Simulation summary

r2SCAN+rVV10 run on Hf₀.₅Zr₀.₅O₂:Mg (3.12 cat%) in the monoclinic P21/c phase with compensating V_O on 1.56% of sites, Zr₁₆Hf₁₅MgO₆₃ SQS supercell, one configuration, matched to the polar phase's (001) plane at 0% biaxial strain, own lowest-energy orientation finished: monoclinic angle β = 98.7 deg, volume/cation = 34.37 Å^3, average in-plane normal stress, (σ1 + σ2)/2, tension positive = -0.9 GPa
r2SCAN+rVV10 run on m-phase Hf₀.₅Zr₀.₅O₂ with P21/c symmetry, Hf₁₆Zr₁₆O₆₄ SQS supercell, one configuration, matched to the polar phase's (011) plane at -2% biaxial strain, own lowest-energy orientation finished: monoclinic angle β = 96.6 deg, volume/cation = 35.35 Å^3, average in-plane normal stress, (σ1 + σ2)/2, tension positive = 4.3 GPa
r2SCAN+rVV10 run on ZrO₂:Yb (12.5 cat%) in the monoclinic P21/c phase with compensating V_O on 3.12% of sites, zero stress, one Zr₂₈Yb₄O₆₂ special quasirandom structure (SQS) finished: monoclinic angle β = 99.0 deg, volume/cation = 35.48 Å^3
r2SCAN+rVV10 run on ZrO₂:Sr (3.12 cat%) in the monoclinic P21/c phase with compensating V_O on 1.56% of sites, Zr₃₁SrO₆₃ SQS supercell, one configuration, matched to the polar phase's (001) plane at +1% biaxial strain, own lowest-energy orientation finished: monoclinic angle β = 98.8 deg, volume/cation = 35.42 Å^3, average in-plane normal stress, (σ1 + σ2)/2, tension positive = 3.0 GPa